DFT results

Re_Si in Nb₃Si₂ (space group P4/mbm) (1/12 substitution) was studied in DFT-PBEsol, where its DOS within ~0.4 eV of EF equals 0.549 states/eV per atom. Within DFT-PBEsol, TiFeH (space group Pmma) is found to have a DOS within ~0.4 eV of EF of 0.623 states/eV per atom, a modulus of rigidity (Hill average) of 86.11 GPa, a Young's modulus (Voigt–Reuss–Hill average) of 226.2 GPa, a Poisson's ratio νH in the Hill approximation of 0.314, a longitudinal wave velocity of the polycrystalline aggregate of 7.046 km s⁻¹ and a polycrystalline shear wave velocity of 3.672 km s⁻¹.